[HISS] monoclinic HfO2 in P21/c, Cu on Hf's site, net spin 1 μB at charge 0 and 2 μB at charge -1, in a metastable form at charge 0 (remark: the same atoms are lower as another defect; may be a broken-symmetry spin state; the spin is unsure; such values missed their lab check): emission width at 0 K (electron capture at charge 0) = 0.55 eV